{"formula": "ZrTiGe", "sg": "I4/mmm", "xc": "SevenNet-l3i5 (machine-learned potential)", "arithmetic mean of the Voigt and Reuss shear moduli [GPa]": 46.47, "Young's modulus E in the Hill approximation [GPa]": 123.8, "elastic stiffness coefficient c11 [GPa]": 162.2, "elastic stiffness coefficient c12 [GPa]": 105.8, "elastic stiffness coefficient c13 [GPa]": 92.15, "elastic stiffness coefficient c33 [GPa]": 200.8}
{"formula": "CdHg3Se2STe", "sg": "Cm", "xc": "PET-MAD-S 1.6 (machine-learned potential)", "cell volume per atom [A^3/atom]": 30.0}
{"formula": "CdI2-type SiS₂", "sg": "P3̄m1, no. 164", "xc": "CAM-B3LYP", "remark": "doubtful: it includes the strain energy of another functional's geometry", "relative energy vs. the I4̄2d polymorph [meV per atom]": 228.0}
{"formula": "Li₂ZnGeTe₄", "sg": "I4̄, no. 82", "xc": "PBEsol", "cell volume per atom [A^3/atom]": 29.1}
{"formula": "Na₂Li₂SrP₂", "sg": "R3̄m, no. 166", "xc": "PBEsol", "elastic stiffness coefficient c13 [GPa]": 17.61, "elastic stiffness coefficient c33 [GPa]": 58.55, "elastic stiffness coefficient c44 [GPa]": 27.20, "Poisson's ratio (Hill)": 0.187, "aggregate compressional wave velocity V_P [km s⁻¹]": 5.635, "polycrystalline shear wave velocity [km s⁻¹]": 3.495}
{"formula": "SrCO3", "sg": "R3m", "case": "+1% uniaxial strain along [1-100]", "xc": "MACE-MPA-0 (machine-learned potential)", "lowest zone-centre optic mode frequency (negative when imaginary) [cm^-1]": 52.39}
{"formula": "Ba₂Au", "sg": "Amm2, no. 38", "xc": "PET-OMat-S (machine-learned potential)", "formation energy [eV/atom]": -0.48}
{"formula": "RbBe₂F₅", "sg": "C2, no. 5", "xc": "PET-MAD-S 1.6+D3(BJ) (machine-learned potential)", "arithmetic mean of the Voigt and Reuss shear moduli [GPa]": 16.92, "Young's modulus E in the Hill approximation [GPa]": 41.09, "Poisson's ratio (Hill)": 0.214, "aggregate compressional wave velocity V_P [km s⁻¹]": 3.911, "polycrystalline shear wave velocity [km s⁻¹]": 2.359, "θ_D from elastic constants [K]": 325.7}
{"formula": "NaAgGa2S4", "sg": "I-42m", "xc": "r²SCAN", "static dielectric constant κ": 7.9}
{"formula": "CaCu₂GaSi", "sg": "I4mm, no. 107", "xc": "AM05", "formation energy [eV/atom]": -0.36}
{"formula": "3R-AgInO₂", "case": "-2.4% uniaxial deformation along [11̄00]", "xc": "rMS-RPBEl", "strain-induced change in total energy [meV per atom]": 3.661, "longitudinal stress in uniaxial tension (+) or compression (−) [GPa]": -3.115}
{"formula": "ordered Sc₀.₂In₀.₆Ga₀.₂N", "sg": "R3m, no. 160", "xc": "GW (G0W0@HSE06)", "calculated smallest valence-to-conduction band gap at the same k-point [eV]": 1.407}